Simulation summary

freestanding Hf0.5Zr0.5O2 membrane with (111) faces and 5 cation layers, derived from the polar oIII polymorph (Pca2_1), each surface takes up 1 O as peroxide per 45 Å² cell, polar direction c, Hf and Zr ordered in alternate layers by r²SCAN+rVV10 (remark: not checked against measurements) -> mean bond length of peroxide O bound to 2 cations (at the polarization's negative face) 2.21 Å, mean Bader charge of peroxide O bound to 2 cations (at the polarization's negative face) -0.67 e